Calculations on the gas-phase ligand exchange GaF3 + SiCl4 → GaClF2 + SiCl3F with PBE0-D3(BJ)//ωB97X-D3(BJ) (remark: not checked against measurements) yield a H(products) − H(reactants) at 298 K of -82.7 kJ mol⁻¹. Calculations on the reaction O-WCl4* + H2O → O-WCl3(OH)* + HCl (co-reactant's ligand exchange; following O-H* + WCl5 → O-WCl4* + HCl; the grafted W is bonded to one O and one OH of the surface) on a-InGaZnO4 with 6.9 OH/nm² (surface supercell of 1.16 nm²) with rev-vdW-DF2//r2SCAN+rVV10 (remark: r2SCAN+rVV10 missed its lab check on barriers; a higher saddle may lie on the way; a lower path may exist; one patch of a glass that a learned potential made; the barrier may be largely the molecule's release from another site; the reference surface relaxed to a lower form; the starting fragment isn't quite the equation's) yield a surface reaction barrier from the adsorbed reactant, E_act of 1.27 eV, a transition-state energy relative to the separated reactants of 0.31 eV and a backward barrier from an intermediate of 0.13 eV. Calculations on the protolytic ligand substitution of Zn(C2H5)2(g) with (CH3)3CNH2(g) that produces Zn((CH3)3CNH)(C2H5)(g) and releases C2H6(g) with PW6B95-D3(BJ)//ωB97X-D3(BJ) yield a H(products) − H(reactants) at 298 K of -52.6 kJ mol⁻¹. With r2SCAN+rVV10//rev-vdW-DF2, we obtain for the reaction Rh(CH2CHCH2)(CO)2* → Rh(CH2CHCH2)(CO)* + CO* on Si-terminated MnP-type RhSi(011) (axes b < a < c) precovered with 7.6 CH3 per nm² (A = 1.58 nm²) (remark: the same calculation in rev-vdW-DF2 missed its lab check on clean surfaces' barriers; the layer rearranges into a higher form than its reference, and a lower one may exist; the barrier may be far too high, as the path may not begin at the reactant's lowest pose; the search may have missed a lower arrangement of the layer) an activation energy (Ea) relative to the adsorbed reactant state of 0.89 eV.